[r²SCAN] P-4m2 InAlP2 with 3.4×10²⁰ Be atoms/cm³ occupying 3.12% of the In positions, ordered alloy, periodic array of neutral dopants, at the undoped r2SCAN lattice, site symmetry -42m (remark: not checked against measurements): mean nearest-neighbor distance of Be = 2.263 Å, displacement of Be from the lattice site = 0.00 Å, mean nearest-neighbor distance of the replaced atom in the undoped host = 2.538 Å